Calculated properties

crystal & space group & case & method & remark & result \\
\hline
reaction of [TiO(C₃H₂O₄)(H₂O)₃] with C₃H₄O₄ in water to give [Ti(C₃H₃O₄)₂(OH)₂(H₂O)] and H₂O & - & ligand, in any protonation state: malonate & r2SCAN-D4/SMD//B3LYP-D4 with 12 explicit outer waters & not checked against measurements, and ωB97M-V/SMD's mean absolute error on binding constants is 1.8 log units & log10 of the equilibrium constant at 25 °C 1.5 \\
N-decorated O vacancy near the interface of amorphous HfO₂ on amorphous In₂O₃ & - & 2.4 Å deep in a-In₂O₃, measured from interface 1 & HSE06 hybrid DFT & one site in one model; shallow levels aren't counted; includes a wider rearrangement of the stack & stable charge with the Fermi level at the VBM of amorphous In2O3 4 e; stable charge with the Fermi level at the CBM of amorphous In2O3 2 e \\
silver in fcc copper at the (111)/(1̄1̄5)[11̄0] asymmetric tilt boundary (Σ = 9) & - & lowest-energy site, one solute atom per 1.00 nm² & r2SCAN meta-GGA & - & shortest Ag-Cu distance from the solute 2.58 Å; Bader charge of the Ag solute -0.14 e; Voronoi volume of the Ag solute 13.6 Å³ \\
the reaction Al(CH3)2Cl* + ScI3* → Al(CH3)2ClI* + ScI2* on Al/Sc-terminated Al3Sc(111) & - & - & r2SCAN+rVV10//rev-vdW-DF2 & the same calculation in rev-vdW-DF2 missed its lab check; only an estimate, as no saddle converged & activation barrier from the separately adsorbed reactants 1.37 eV \\
reaction of AlH(CH₃)₂ with Si₂Cl₆ to form AlH(SiCl₃)(CH₃) and SiCl₃CH₃ in the gas phase & - & - & PW6B95-D3(BJ)//ωB97X-D3(BJ) & not checked against measurements & activation enthalpy at 298 K (from separated reactants, singlet path) 74.3 kJ/mol \\
gas-phase reaction MgCp2 + HF → MgCpF + CpH & - & - & r2SCAN-D4//PBE0-D3(BJ) & not checked against measurements & reaction enthalpy at 298 K -22.3 kJ/mol \\
free-standing (0001) film of 8 cation layers cut from layered hexagonal (P63/mmc) AlN & - & clean slab, indexed to a 3.3 × 3.3 × 4.1 Å bulk cell & one-shot HSE06 on r2SCAN+rVV10 orbitals and geometries & not checked against measurements & surface energy (mean of both faces) 0.9 J/m2; energy relative to the bulk wurtzite (P63mc) phase 356.7 meV per cation; energy of the crystal that it was cut from relative to the bulk wurtzite (P63mc) phase 227.3 meV per cation \\
gaseous CuCp(thf) & - & name: (cyclopentadienyl)(tetrahydrofuran)copper & PBE0-D3(BJ)//ωB97X-D3(BJ) & not checked against measurements; the double hybrid and the other functionals disagree & adiabatic ionization energy 6.37 eV \\
Mo(PF₂)(ads) → Mo(ads) + PF₂(ads) on Mo(110) & - & - & optB88-vdW//rev-vdW-DF2 & the same calculation in rev-vdW-DF2 missed its lab check; the saddle has no imaginary mode on a rigid slab & activation barrier from the adsorbed reactant 0.14 eV \\
adjacent Se vacancies on opposite sides of the layer in free-standing monolayer 1T-SnSe₂ & - & - & rev-vdW-DF2 & depends on the cell's size; not checked against measurements & binding energy (positive if they attract) (between neutral defects) 0.73 eV \\
HCO* → CO* + H* on Co/Si-terminated CoSi₂(110) & - & - & RPBE//rev-vdW-DF2 & the saddle is mainly another motion than the bond's breaking & activation barrier from the adsorbed reactant 0.61 eV \\
silanol-terminated SiO₂ (α-cristobalite, (101) face) with 4.9 single ≡Si–OH sites per nm² & - & C atom (in C9H24HfN3; bonded to 3 H and N; one of 3 alike) of the adsorbed product of the step O-H* + Hf(NEtMe)4 → O-Hf(NEtMe)3* + HNEtMe, adsorption density 0.61 nm⁻² & PBEsol ΔSCF on r2SCAN+rVV10 geometries & not checked against measurements; the product may have lower forms & core-level C 1s binding-energy shift (relative to C bonded to 3 H and N in gaseous Hf(NEtMe)4) -0.22 eV \\
a free-standing (101) film of 5 cation layers cut from tetragonal (P42/nmc) ZrO2 & - & indexed on a 3.6 × 3.6 × 5.2 Å cell, 2×1 cell, bare & r2SCAN+rVV10 & this method missed its lab check & change from the bulk in the spacing between cation layers 1 and 2 (counted from the surface, mean of both faces) -1.8 %; change from the bulk in the spacing between cation layers 2 and 3 (counted from the surface, mean of both faces) -0.3 % \\
uncovered (111) face of rhodium & - & surface Rh atom (bonded to 9 Rh, and to Mo of the adsorbate; 0.1 Å above the adsorbate-free surface's top heavy atom; one of 3 alike) beside the adsorbed product of the step MoO2Cl* → MoO2* + Cl* (earlier: MoO2Cl2 dissociates at its bond to Cl), adsorption density 1.01 nm⁻² & r2SCAN+rVV10 & the product may have lower forms & shortest bond length Rh-Rh 2.60 Å; longest bond length Rh-Rh 2.81 Å; bond length Rh-Mo (to the adsorbate) 2.42 Å \\
monoclinic (P21/c) HfO2 with C on 3.12% of the cation sites & - & stress-free, one quasi-random Hf31CO64 cell & r2SCAN meta-GGA & not checked against measurements & shortest edge of the pseudocubic cell 5.131 Å; middle edge of the pseudocubic cell 5.165 Å; longest edge of the pseudocubic cell 5.304 Å \\
[SbCl₂(OH)₂]- (solvent: water) & - & SS-4 geometry, singlet spin state & ωB97M-V/SMD//B3LYP-D4 with no outer waters & - & lowest Wiberg bond order from Sb to Cl 0.42; highest Wiberg bond order from Sb to Cl 0.53; Wiberg bond order from Sb to hydroxide 0.68 \\
Ni_Si in ScSi(010) (Sc-terminated, site depth 0.4 Å) & - & axes c < a < b & rev-vdW-DF2 & - & height of Ni above the clean surface's top atoms -0.56 Å; displacement of Ni from the lattice site 0.17 Å; distance from Ni to the nearest Si 2.33 Å; distance from Ni to the nearest Sc 2.65 Å; Bader charge of Ni -1.56 e; largest displacement of a host atom 0.13 Å \\
a-InGaZnO₄ (6.9 OH/nm²) & - & Zn atom (in C2H5Zn; bonded to C, and to 2 O of the surface) of the adsorbed product of the step O-H* + ZnEt2 → O-ZnEt* + C2H6, adsorption density 0.86 nm⁻² & HSE06 ΔSCF on r2SCAN+rVV10 geometries & its lab check passed, but had no case like this; one small patch, and a learned potential made the glass; the surface is metastable, as it has a lower form; the product may have lower forms & core-level Zn 2p3/2 binding-energy shift (relative to the substrate's own line) 0.98 eV \\
clean TiN(100) surface & - & C atom (bonded to 2 H, C and S) of intact adsorbed HexSH, adsorption density 0.86 nm⁻² & r2SCAN on r2SCAN+rVV10 geometries & - & Bader charge of C (ground state) -0.04 e \\
a-WO₃ surface (4.1 OH nm⁻²) representing the native oxide of tungsten & - & reaction [C4H10O3P]* + Ru(tmm)(CO)3 → [C4H10O3P]Ru(tmm)(CO)2* + CO (Ru(tmm)(CO)3 = tricarbonyl(trimethylenemethane)ruthenium) at a full inhibitor layer of butylphosphonic acid (bound by BuPO3H2 + OH* → PC4H10O3* + H2O; 1.4 per nm²), in-plane cell area 1.46 nm² & r2SCAN+rVV10 & not checked against measurements; may be too low, as electrons probably enter the slab's coarsely sampled conduction band; one patch of a glass that a learned potential made & reaction energy (from the separated reactants to the adsorbed products) 1.01 eV \\
hydroxyl-covered (0001) face of alpha-Al₂O₃ bearing 15.3 bridged OH groups per square nanometre & - & B atom (bonded to 3 Cl, and to O of the surface) of intact adsorbed BCl3, adsorption density 0.73 nm⁻² & r2SCAN on r2SCAN+rVV10 geometries & a bond of the surface opens & Bader charge of B (ground state) 2.13 e; Bader charge of B (with the core hole, counting its charge) 0.95 e; adsorbate's gain of Bader electrons with the core hole (which overstates the charge transfer) 0.44 \\
P42/nmc tetragonal HfO₂, Gd on 12.5% of cation sites, compensating O vacancies on 3.12% of O sites & - & polar-phase (001) in-plane lattice, ε_∥ = +2%, this phase in its lowest-energy epitaxial orientation, single quasirandom Hf₂₈Gd₄O₆₂ supercell & r2SCAN+rVV10 & the tetragonal cell is distorted, and is tetragonal only on average & mean Born effective charge of Gd 3.95 e; mean Born effective charge of Hf 5.09 e; mean Born effective charge of O -2.55 e \\
a-In–Ga–Zn–O with cation ratio In:Ga:Zn = 1:1:4 & - & Zn atom (bonded to 4 O at 1.93 to 2.00 Å), pristine, quenched model 2 & r2SCAN meta-GGA & such values missed their lab check; a learned potential made the glass & quadrupole coupling C_Q of ⁶⁷Zn -6.8 MHz; field-gradient asymmetry η 0.88 \\
crystalline CaF₂ & Fm-3m & etch reaction CaF2(s) + HBr(g) → CaFBr(g) + HF(g) & rev-vdW-DF2//r2SCAN+rVV10 & only r2SCAN+rVV10 has a lab check's verdict & overall reaction energy per atom removed 3.87 eV \\
amorphous In-Ga-Zn oxide (In:Ga:Zn = 2:1:1) & - & nearest metal to an H on metal at interstitial H (charge -1) & HSE06 on r2SCAN geometries & such values missed their lab check; a learned potential made the glass; some sites include a lasting rearrangement of the glass; most sites probably have a lower form & size of the quadrupole coupling C_Q of ⁷¹Ga (highest of 7 sites where that is Ga) 29.5 MHz; scatter (1σ) of the size of the quadrupole coupling C_Q of ⁷¹Ga (over 7 sites where that is Ga) 9.8 MHz; size of the quadrupole coupling C_Q of ⁷¹Ga (mean over the 3 sites where it's bonded to 3 O and 1 H) 24.2 MHz; size of the quadrupole coupling C_Q of ⁷¹Ga (mean over the 4 sites where it's bonded to 4 O and 1 H) 11.0 MHz \\
diamond-cubic Ge & Fd-3m & vacancy of Ge next to interstitial H, net spin 1 μB at charge -2 and 0 μB at charge -3 & r2SCAN + one-dimensional multiphonon theory with HSE06 coupling & less sure for a partly filled level; one charge would lose its carrier to a band; depends on the cell's size; other routes probably dominate; such values missed their lab check badly, and real capture can be far faster & direct multiphonon capture cross-section at 300 K (electron capture at charge -2) 2e-19 cm² \\
gaseous CrOBr2⁻ & - & quartet, anion of: dibromooxochromium & ωB97X-D3(BJ) & - & Hirshfeld charge on the Cr atom 0.37 e; Hirshfeld charge on the O atom -0.51 e; Hirshfeld charge on each Br atom -0.43 e; Hirshfeld spin population on the Cr atom 2.98; Hirshfeld spin population on the O atom -0.09; Hirshfeld spin population on each Br atom 0.06 \\
rutile TiO2 with 2 Al for Ti and 1 O vacancy in 16 formula units & - & lowest arrangement found, (001) film at 0% biaxial strain, space group Fmm2, the ideal rutile cell's axes a ≤ b & DFT-LDA & not checked against measurements & lattice constant a 4.536 Å; lattice constant b 4.536 Å; lattice constant c 2.912 Å; volume per formula unit 29.96 Å³; largest deviation of a cell angle from 90° 1.1 degrees \\
Si(001)-(2×1) surface covered with adsorbed hydrogen & - & band of the wag of GeH2 bonded to two Si (mixed with the twist of GeH2 bonded to two Si; 2 modes per cell) at the reacting site before the step H* + H* → H2(g) (with one atom from each of two neighbouring top atoms that aren't dimerised (GeH-H and GeH-H); each site atom also has an outer H), 2.4 nm² per periodic cell & DFT (PBEsol) & not checked against measurements & infrared intensity (per cell, field normal to the surface) 0.0 km/mol \\
alpha-arsenic(III) selenide & - & substitutional H impurity at the Se site, occupying 4e with 2 As neighbours at an average 2.41 Å & r2SCAN+rVV10 with HSE06 band edges & a charge may not be stable; such peaks were too low in GaN; this method missed its lab check on levels & emission peak if radiative (hole capture at charge -1) 0.57 eV \\
LaPdHg & P6̄2m & r2SCAN lattice parameters and atomic positions & HSE06 hybrid DFT & - & product ρλ of resistivity and mean free path (constant mean free path, along a) 24.9 ×10⁻¹⁶ Ω m²; product ρλ of resistivity and mean free path (constant mean free path, along c) 11.8 ×10⁻¹⁶ Ω m²; product ρλ of resistivity and mean free path (constant mean free path, from the conductivity's mean over directions) 18.2 ×10⁻¹⁶ Ω m² \\
gaseous NiCp & - & name: (cyclopentadienyl)nickel & r2SCAN-D4//ωB97X-D3(BJ) & not checked against measurements & vertical electron affinity 0.89 eV \\